Calculated properties

When the surface reaction SiHF3_ads → SiF3_ads + H_ads on single-crystal Mo(110) is calculated with harmonic transition-state theory on RPBE//rev-vdW-DF2 (remark: it probably has a faster way to split; no saddle, as the path falls straight to the products; the reactant is unbound in this method, so this means little), the lg(k_fwd/s⁻¹) at 200 °C is 12.5, the lg(k_fwd/s⁻¹) at 300 °C is 12.5 and the lg(k_fwd/s⁻¹) at 400 °C is 12.4.
We ran harmonic transition-state theory on optB88-vdW//rev-vdW-DF2 on the reaction RuCp(CO)* → Ru(CO)* + (Cp)* on Ru(10-11) (remark: the same calculation in rev-vdW-DF2 missed its lab check on barriers; DFT didn't follow the whole path) and found that its lg(k_fwd/s⁻¹) at 200 °C is 2.0, its lg(k_fwd/s⁻¹) at 300 °C is 3.8, its lg(k_fwd/s⁻¹) at 400 °C is 5.2 and its log10 of the reverse rate coefficient in s⁻¹ per surface site at 300 °C, for unit coverages of the reacting species is 3.1.
We ran harmonic transition-state theory on optB88-vdW//rev-vdW-DF2 on splitting of chemisorbed SiCl4 into adsorbed SiCl3 and a chlorine adatom on Si-terminated Mo5Si3(110) (remark: the same calculation in rev-vdW-DF2 missed its lab check on barriers) and found that its lg(k_fwd/s⁻¹) at 200 °C is 6.2, its lg(k_fwd/s⁻¹) at 300 °C is 7.2, its lg(k_fwd/s⁻¹) at 400 °C is 8.0, its log10 of the reverse rate coefficient in s⁻¹ per surface site at 300 °C, for unit coverages of the reacting species is -5.6 and its log10 of the reaction probability per incident gas molecule at 300 °C is -4.3.
When SiN* decomposition to N* and Si* over the silicon-terminated (111) facet of C54 TiSi2 is calculated with harmonic transition-state theory on optB88-vdW//rev-vdW-DF2 (remark: the same calculation in rev-vdW-DF2 missed its lab check on barriers), the lg(k_fwd/s⁻¹) at 200 °C is 6.9, the lg(k_fwd/s⁻¹) at 300 °C is 7.9 and the lg(k_fwd/s⁻¹) at 400 °C is 8.7.